Simulation summary

We ran r2SCAN+rVV10 on trigonal Ti2TaV3C4 [P-3m1] (at a pressure of 12 GPa) and found that its atomic volume is 10.9 A^3/atom.
When Cu7Au [P-6m2] is calculated with PBEsol, the atomic volume is 12.2 A^3/atom.